formula  space group  system  theory  remark  result
L21 AlCo₂Nb  -  W atom occupying a Nb lattice site, 1 of 8 replaced  r2SCAN+rVV10  -  density of states within about 0.4 eV of the Fermi level 0.204 states/eV per atom; spin polarisation near the Fermi level 93.30 %; net spin moment of the cell 17 μB; largest spin moment on one atom 1.232 μB
Sc4RhGa3  -  (110) film, about 9 Å thick, with Al for the outermost Ga  HSE12s  -  density of states within about 0.2 eV of the Fermi level 0.525 states/eV per atom
TiZrS₂Se₂  Cm  -  r2SCAN+D3(BJ)  -  mean distance from Zr to its 6 nearest neighbours 2.605 Å; mean distance from Ti to its 6 nearest neighbours 2.509 Å
Cr2Te2BrI  -  Pb substituting for Cr (next to 2 Br and 4 Te) in a sheet, 1 in 12  HSE  -  density of states within about 0.4 eV of the Fermi level 0.143 states/eV per atom; spin polarisation near the Fermi level 17.40 %; net spin moment of the cell 33.31 μB; largest spin moment on one atom 3.398 μB
hafnium triselenide  P2₁/m  Ag atom occupying a Se lattice site (site 2 of 3), 1 of 24 replaced  r2SCAN-L  -  computed gap between filled and empty levels 0.000 eV
AlTi₂O₅(001) slab  Cmcm  4.8 Å thick film  HSE  doubtful: it includes the strain energy of another functional's geometry  surface energy 1.50 J/m2
ZnNiAs  F4̄3m  Mg atom occupying a Zn lattice site, 1 of 8 replaced  HSE03  -  density of states within about 0.4 eV of the Fermi level 0.361 states/eV per atom
CuPt₅Mg₄(101) slab  P4/mmm  11.6 Å thick film  HSE  -  computed band gap 0.00 eV
BSiPN₄  R3  neutral N-site vacancy (3-fold site), 56 atoms per supercell  HLE17  -  net spin moment of the cell 1.012 μB; largest spin moment on one atom 0.244 μB
Li2Cu2TiS4  I-42m  -  r²SCAN  -  computed widest gap near the Fermi level 1.842 eV; computed gap between filled and empty levels 1.842 eV
TaCo6Al5  Cmmm  (010) surface, 18.3 Å film  HSE  doubtful  work function 4.72 eV
HfTlSe₂Cl(010) slab  P2₁/m  11.3 Å thick film  N12  -  electron affinity 3.61 eV
AlWNbTi(110) slab  P4mm  6.9 Å thick film  r2SCAN+D3(BJ)-ATM  -  surface energy 2.66 J/m2
alpha-copper(II) orthovanadate(001) slab  P1̄  6.1 Å thick film  GGA-PBEsol  doubtful  work function 6.71 eV
Pt₂YbB  P6₂22  -  GGA-PBEsol  -  volume 15.7 Å³/atom
ordered Ba₂.₅Ca₀.₅Mg₂  P4/mmm  -  r²SCAN  -  formation energy -0.03 eV/atom
Sr2Pd4ZnP3  C222  Li substituting for Pd (site 1 of 3), 1 in 12  r²SCAN  -  lattice constant a 6.027 Å; lattice constant b 6.032 Å; lattice constant c 10.04 Å; mean distance from the doped site to its 4 nearest neighbours 2.575 Å; change in volume per atom 0.146 %
SnGe₃Si₁₀  Cm  neutral antisite Sn on the Ge sublattice (site 2 of 3), 28 atoms per supercell  GGA-PBEsol  -  mean outward shift of the defect site's first shell of neighbours 0.134 Å; largest shift of a host atom 0.164 Å
L21 AlCo₂Ta  -  Ni atom occupying a Co lattice site, 1 of 16 replaced  r²SCAN  -  substitution energy 0.12 eV
SnZn₅Li₆  Immm  -  SG4  -  formation energy -0.16 eV/atom
Sn₄NiIr(101) slab  P4/mmm  3.6 Å thick film  vdW-DF-C09  doubtful: it includes the strain energy of another functional's geometry  surface energy 1.06 J/m2
CoKRb₂H₆  Fm3̄m  neutral H-site vacancy, 40 atoms per supercell  PBEsol+SOC  -  net spin moment of the cell 0.998 μB; largest spin moment on one atom 0.633 μB; largest orbital moment on one atom, in size 0.008 μB
SnSb₂Te₄  R3̄m  -  HSE  -  computed widest gap near the Fermi level 0.517 eV; computed gap between filled and empty levels 0.517 eV
Ta9MoNb2C6  P3m1  middle pair  HISS  -  density of states within about 0.4 eV of the Fermi level 0.236 states/eV per atom